O-site C complexed with added H near the boundary between amorphous Al2O3 and the (001) face of bixbyite In2O3 (6.2 Å from interface 1, on the bixbyite In2O3 side) was studied in DFT (r2SCAN) (remark: one site in one model; a metastable level in HSE06; the same calculation in HSE06 missed its lab check), where its transition level above valence band of bixbyite In2O3 (+2/+1) equals 1.56 eV and its transition level above valence band of bixbyite In2O3 (0/-1) equals 1.61 eV.